First-principles data

| Formula | System | Functional | Remark | Isotropic ¹⁷⁷Hf hyperfine coupling a [MHz] | Axial ¹⁷⁷Hf hyperfine coupling b (A∥ = a + 2b) [MHz] |
|---|---|---|---|---|---|
| baddeleyite-type HfO2 | Ta on the Hf site neighboring Ca on the Hf site, charge 0, spin 1/2, about C1 symmetry, nucleus: Hf with 7 O at 2.04 to 2.26 Å, 3.98 Å from the atom with the most spin | HSE06 | this charge is never the stable one; the isotropic part lacks core polarization | 7.49 | 3.16 |